Calculated properties

the nitrogen vacancy with an added oxygen atom near the interface of HfO2 deposited on GaN(0001) (1.5 Å deep in GaN, interface 1, Ga-face (0001) GaN/HfO2) was studied in DFT-HSE06 (remark: one site in one model; this method missed its lab check), where its isotropic Ga-69 hyperfine coupling of the atom with the most spin (charge state 0) equals 1455.7 MHz. Within DFT-HSE06, a nearest-neighbor H_i–Y_Hf pair in ferroelectric orthorhombic hafnium dioxide (charge -1, spin 1/2, about C1 symmetry, nucleus: O with 4 Hf at 2.12 to 2.25 Å and 1 H at 2.32 Å, 2.32 Å from the atom with the most spin) (remark: this charge is never the stable one; the electron may be partly the host's own) is found to have an isotropic ¹⁷O hyperfine coupling a of -19.2 MHz, an axial ¹⁷O hyperfine coupling b (A∥ = a + 2b) of -7.22 MHz, a quadrupole coupling eQVzz/h of ¹⁷O of -1.38 MHz, a field-gradient asymmetry η of 0.61, a net spin on the atom (in its Voronoi cell) of 0.043 electrons and a net s spin on the atom (in its PAW sphere) of 0.002 electrons. Within PBE0-D3(BJ) on a saddle from the learned potential OrbMol-v2, the gas-phase abstraction Mo(PhEt)2 + OH → Mo(cyclo[C(CH2CH2)CHCHCHCHCH])(PhEt) + H2O (PhEt: ethylbenzene) (remark: not checked against measurements; DFT didn't confirm this saddle) is found to have a transition-state electronic energy relative to the separated reactants (doublet path) of -22.4 kJ/mol. Within r2SCAN ΔSCF on r2SCAN+rVV10 geometries, a surface O atom (bonded to H and Zn, and to In of the adsorbate; donating an H bond to O; 0.5 Å above the adsorbate-free surface's top heavy atom) beside the adsorbed product of the step O-H* + InEt3 → O-InEt2* + C2H6 on hydroxylated wz-ZnO(0001) (5.6 μ-OH nm⁻²) (θ = 0.92 nm⁻²) (remark: its lab check passed, but had no case like this; the slab has an unscreened polarization field; the slab's own field lowers the top's lines by roughly 0.2 eV against the substrate's; the product may have lower forms) is found to have a core-level O 1s binding energy (from the vacuum level of the adsorbate-free surface, calibrated to one measured line) of 534.12 eV, a core-level O 1s binding-energy shift (relative to the substrate's own line) of 0.84 eV and an initial-state part of the O 1s shift (relative to the substrate's own line) of -0.11 eV. Within RPBE + harmonic transition-state theory on rescaled r2SCAN geometries and vibrations, interstitial helium (He_i) diffusion in ruthenium monosilicide in No. 221 (at 1 bar He, assuming a dilute solution and no compound formation) (remark: not checked against measurements; the barrier differs much at the rougher settings that chose the path) is found to have a log10 of the permeability in atoms/(m s) (100 °C) of -71.5, a log10 of the permeability in atoms/(m s) (400 °C) of -32.2 and a log10 of the permeability in atoms/(m s) (800 °C) of -14.0. the aqueous cleavage of the Si-O bond of Si(OSiH3)2F-OSiH3 (a cluster model of SiO2) by acetic acid (3 further explicit waters, etchant at 1 mol/L, associative path) was studied in PBE0-D3(BJ)/SMD//B3LYP-D4 (remark: this method missed its lab check; the change with temperature is unreliable), where its log10 of the Eyring rate per bond in s⁻¹ (80 °C, 1 mol/L of etchant) equals -1.3. Within r2SCAN-D4//ωB97X-D3(BJ), the product complex of the gas-phase abstraction Cu(Me-amd) + O → Cu(CH3NC(CH3)NCH2) + OH (triplet; Me-amd: N,N'-dimethylacetamidinate) (remark: not checked against measurements) is found to have an enthalpy at 298 K relative to the separated reactants of -421.4 kJ/mol. An N atom (in a molecule with no bond to the surface; bonded to 2 N) of intact adsorbed benzotriazole on Ru(0001), with a full layer of H in fcc hollows (coverage 0.99 per nm²) was studied in r2SCAN ΔSCF on r2SCAN+rVV10 geometries (remark: not checked against measurements), where its initial-state part of the N 1s shift (relative to N bonded to 2 N in gaseous benzotriazole, after adding the adsorbate-free surface's work function) equals 0.43 eV. A nearest-neighbor v_Si–P_C pair in 4H-carborundum (4H polytype, charge -3, on the Si site with 4 C at 1.88 to 1.89 Å and the C site with 4 Si at 1.89 Å, atom: P with 3 Si at 2.18 Å, part of the defect) was studied in HSE06 ΔSCF on r2SCAN geometries (remark: such values missed their lab check, which had only other elements), where its core-level P 2p binding-energy shift (relative to P on Si's site at charge +1) equals -5.37 eV. S-doped monoclinic HfO2 (P21/c) with S on 3.12% of anion sites (Hf32O62S2 cell at its equilibrium lattice parameters) was studied in r2SCAN+rVV10 (remark: not checked against measurements), where its shortest edge of the pseudocubic cell equals 5.107 Å, its middle edge of the pseudocubic cell equals 5.215 Å and its longest edge of the pseudocubic cell equals 5.241 Å. Within rev-vdW-DF2, a bilayer of GaSe-type Ga2SeTe (Te-Ga-Ga-Se from the bottom) on ZrSe2 in AbC AbbA stacking (bottom-up stacking notation, uppercase anions, strained into a commensurate 1×1 cell) (remark: not checked against measurements; rough, as the gap is nearly or fully closed) is found to have an electrostatic potential step (vacuum above minus below) of 1.3 mV, an interlayer shear mode of rigid layers of 15.5 cm-1 and an interlayer breathing mode of rigid layers of 28.3 cm-1. Within RPBE on rescaled rev-vdW-DF2 geometries, Hf substituting for one Ni atom in the outermost layer of the ferromagnetic Ni(111) surface (remark: the same calculation in rev-vdW-DF2 missed its lab check on pure metals) is found to have a substitution energy (Hf taken from solid Hf, Ni returned to ferromagnetic solid Ni) of -1.37 eV and a segregation energy (from the like site 4.0 Å deep, negative if this site is favored) of -0.29 eV. Within HSE06 + transition-state theory with r2SCAN prefactors, an O vacancy in amorphous In-Hf oxide (In:Hf = 5:1) (mean over sites) (remark: a learned potential made the glass; not checked against measurements; leaves out hops that are too fast for the theory, which lowers the mean) is found to have a log10 of the lowest-barrier hop's rate per second (charge +2, the vacancy moves, at 100 °C) of 4.7, a log10 of the lowest-barrier hop's rate per second (charge +2, the vacancy moves, at 250 °C) of 7.0 and a log10 of the lowest-barrier hop's rate per second (charge +2, the vacancy moves, at 400 °C) of 8.1. Ag_Sn in cassiterite (stannic oxide) (spin magnetic moments of 1 and 2 μB in charge states 0 and -1, respectively) was studied in DD-r2SCAN, where its transition level above valence band (0/-1) equals 1.74 eV and its transition level below conduction band (0/-1) equals 2.25 eV. the tetragonal SrTiO3(001) surface with SrO termination, bare to begin with, plus 5.0 adsorbed HCl per nm² (cell area 1.21 nm²) was studied in r2SCAN+rVV10 (remark: a rebuilt layer, which a real surface needn't reach; from a provisional projection), where its mean ICOHP of the intact back bonds to O before the modification (surface Sr bonded to 1 Cl of the added atoms) equals -0.63 eV and its mean ICOHP of the intact back bonds to O after the modification (surface Sr bonded to 1 Cl of the added atoms) equals -0.60 eV. The band of the symmetric N-C stretch of CH3 bonded to N (one mode per cell) at the reacting site after the step SiMe3(NMe2) → SiMe3* + NMe2* on bare MgO(100) (1.4 nm² cell) was studied in r2SCAN+rVV10 (remark: the product may have lower forms), where its mean length of the stretching bonds equals 1.437 Å and its Cartesian force constant between the bond's two atoms (along the bond) equals 19.8 eV/Å².